Calculated properties

Rh4Zn2TlSn (space group P4/mmm) by r2SCAN meta-GGA => magnetic moment 0.0 μB/atom
AlB2-type yttrium diboride (space group P6/mmm) by r2SCAN+rVV10 => magnetic moment 0.0 μB/atom
BaCd2I6 (space group P2/c) by r2SCAN+rVV10 => static dielectric constant 8
NiAgSn2 (space group P-3m1) by DFT (PBEsol) => phonon-limited resistivity at 300 K along the best direction 7.15 μΩ cm, ratio of the highest to the lowest resistivity by direction 2.38, phonon-limited resistivity at 77 K by Ziman's formula 1.69 μΩ cm, rise of the phonon-limited resistivity with temperature at 300 K 0.35 % per K, Drude lifetime of the electrons at 300 K 13.4 fs, plasma energy in PBEsol 6.42 eV
Zr2SiAsSe2 (space group P-4m2) by r2SCAN+rVV10 => formation energy -1.2 eV/atom
La4Th (space group I4/mmm) by DFT (PBEsol) => coherence length without defects 17 nm, product of λ and the phonons' mean square energy 90 meV², spread of the superconducting gap over the Fermi surface 22 %, London penetration depth without defects 69 nm, logarithmic mean energy of the phonons that couple 6.8 meV
ThIr3Al2 (space group P6/mmm) by DFT (PBE) => magnetic moment 0.0 μB/atom
HgNb3S6 (space group P-6m2) by r2SCAN meta-GGA => largest atomic moment 0.41 μB, magnetisation 0.00 T, size of the spin polarisation at Fermi level 0.0 %, lead of parallel spins over the best other order -8 meV per magnetic atom